{"formula": "monoclinic K2YBiTe4", "sg": "P2/m", "xc": "r2SCAN+rVV10", "single-crystal elastic constant C11 [GPa]": 62.5, "single-crystal elastic constant C12 [GPa]": 16.1, "single-crystal elastic constant C13 [GPa]": 20.2, "single-crystal elastic constant C22 [GPa]": 61.0, "single-crystal elastic constant C23 [GPa]": 19.7, "single-crystal elastic constant C33 [GPa]": 45.4}